Crystal & System & Theory & Remark & Result \\
\hline
bare (100)-oriented TiN surface & ordered monolayer of the alcohol C10H5F17O (R-OH → RO* + ½ H2, R = 1H,1H,2H,2H-perfluorodecyl), grafting density 3.2 molecules/nm², 2 per simulation cell & r2SCAN+rVV10 on rev-vdW-DF2 geometries & this kind of calculation missed its lab check; such changes were mostly too negative & change in work function on coating 1.00 eV \\
adsorbate-free rutile-type TiO2(110) & ordered monolayer of the carboxylic acid C12H25NO2 (R-COOH → RCOO* + H*, R = 11-aminoundecyl, H* on a surface anion), grafting density 2.61 molecules/nm², 1 per simulation cell & BEEF-vdW on rev-vdW-DF2 geometries & this kind of calculation missed its lab check; sensitive to the slab's thickness; such changes were mostly too negative & change in work function on coating (the step in the vacuum level, with no band bending) -1.88 eV \\
pristine Ni(111) & ordered monolayer of the alcohol C4H10O (R-OH → RO* + ½ H2, R = butyl), grafting density 4.81 molecules/nm², 1 per simulation cell & r2SCAN+rVV10 on rev-vdW-DF2 geometries & this kind of calculation missed its lab check; such changes were mostly too negative & change in work function on coating -1.92 eV \\
H-passivated diamond(111) surface, with every outermost C atom capped by one H & ordered monolayer of the alkyne C20H38 (C-H* + R-C≡CH → C-CH=CHR*, R = octadecyl), grafting density 3.65 molecules/nm², 1 per simulation cell & rev-vdW-DF2 & this kind of calculation missed its lab check; such changes were mostly too negative & change in work function on coating (the step in the vacuum level, with no band bending) -0.48 eV \\
clean β-Ga2O3 (010) surface & ordered monolayer of the alcohol C10H5F17O (R-OH → RO* + H*, R = 1H,1H,2H,2H-perfluorodecyl, H* on a surface anion), grafting density 2.91 molecules/nm², 2 per simulation cell & optB88-vdW on rev-vdW-DF2 geometries & this kind of calculation missed its lab check; such changes were mostly too negative & change in work function on coating (the step in the vacuum level, with no band bending) -0.17 eV \\
bare Cu(100) & ordered monolayer of the phosphonic acid C11H26NO3P (R-PO(OH)2 → RPO3H* + ½ H2, R = 11-aminoundecyl), 3.94 molecules per nm², 1 per cell & rev-vdW-DF2 & this kind of calculation missed its lab check; such changes were mostly too negative & change in work function on coating -2.37 eV \\
pristine Pt(111) & ordered monolayer of the carboxylic acid C12H24O3 (R-COOH → RCOO* + ½ H2, R = 11-hydroxyundecyl), grafting density 5 molecules/nm², 1 per simulation cell & rev-vdW-DF2 & this kind of calculation missed its lab check; such changes were mostly too negative & change in work function on coating -2.93 eV \\
pristine Au(111) & ordered monolayer of the phosphonic acid C11H23O3P (R-PO(OH)2 → RPO3H* + ½ H2, R = undec-10-enyl), grafting density 3.92 molecules/nm², 2 per simulation cell & r2SCAN+rVV10 on rev-vdW-DF2 geometries & this kind of calculation missed its lab check; such changes were mostly too negative; without the herringbone reconstruction & change in work function on coating -0.47 eV \\